Computed values

[DD-RSH-CAM] Si2CN4 (Aea2), Mg on C's site (remark: this charge state isn't settled): closest magnesium–nitrogen distance, charge state +4 = 2.12 Å, off-center distance of the Mg dopant, charge state +4 = 3.01 Å, closest magnesium–nitrogen distance, charge state +3 = 2.11 Å, off-center distance of the Mg dopant, charge state +3 = 2.89 Å, closest magnesium–nitrogen distance, charge state +2 = 2.10 Å, off-center distance of the Mg dopant, charge state +2 = 2.82 Å